When diffusion of the Ni vacancy along the coincidence interface of Pnma NiSi(010) with Ta-terminated WC-type TaN(0001) (5:19 heterointerface supercell, azimuthal angle 7.4°, misfit strain of 3.5% and -3% accommodated in TaN) is calculated with DFT-r2SCAN (remark: this method missed its lab check; an idealized interface), the segregation energy of the defect from the NiSi lattice interior (negative = trapped at the boundary) is -1.10 eV.